According to r2SCAN meta-GGA, HfNb2B4 [Immm] has a volume of 11 Å³/atom. According to DFT-LDA, B substituting for N in Nb2CN [Cmc21] (1 in 8) has a density of states within about 0.4 eV of the Fermi level of 0.609 states/eV per atom. At the HSE06 hybrid DFT level, the (001) TaRb2FrTe4 surface [I-42m, no. 121] (9.2 Å thick) shows a computed smallest direct gap of 2.134 eV. According to HSE06 hybrid DFT, a (100) film of PtZn3 (about 8 Å thick, with Ni for the outermost Pt) (remark: doubtful) has a density of states within about 0.2 eV of the Fermi level of 0.251 states/eV per atom.